Calculated properties

crystal	symmetry	method	result
Mo$_{2}$ZnCuO$_{8}$	P1, #1	DFT-r2SCAN	nearest neighbours (Mo–O) 1.71 Å; nearest neighbours (Cu–O) 1.90 Å; nearest neighbours (Zn–O) 1.96 Å
Sn$_{3}$PtRh$_{2}$La$_{3}$	P$\bar{6}$2m, #189	DFT-r2SCAN	nearest neighbours (Pt–Sn) 2.83 Å; nearest neighbours (Rh–Sn) 2.89 Å; nearest neighbours (La–Rh) 3.10 Å